Calculated properties

Q: What does r2SCAN with spin–orbit coupling give for holes in monoclinic O$_{6}$SbSr$_{2}$Y [#14] (remark: The holes are so heavy that they may hop rather than move in bands, which the calculation assumes)?
A: The maximum PF/τ at 300 K is 16 ×10¹⁰ W/(m K² s), the maximum PF/τ at 600 K is 19 ×10¹⁰ W/(m K² s) and the maximum PF/τ at 900 K is 23 ×10¹⁰ W/(m K² s).

Task: estimate the r2SCAN with spin–orbit coupling result for conduction-band electrons in orthorhombic Bi$_{2}$SSr$_{4}$ [#64] (remark: The undoped crystal's own electrons and holes change the coefficient by 10 μV/K or more up to 10¹⁸ per cm³ at 900 K, and the second set's often at heavier doping and lower temperature too. Those values hang on the gap, and on giving electrons and holes the same relaxation time. r2SCAN usually makes a gap too narrow. HSE06 gives these bands a gap of 0.62 eV).
Answer: maximum S²σ/τ at 600 K for abs(S) ≥ 100 μV/K 6.2 ×10¹⁰ W/(m K² s)